[r2SCAN+D3(BJ)-ATM] In2CO (R3m): calculated band gap = 0.00 eV
[PBE0@PBE] 24H-CdI2 (P3m1): calculated band gap = 3.90 eV [lab value: CdI2 (hexagonal): band gap = 3.47 eV]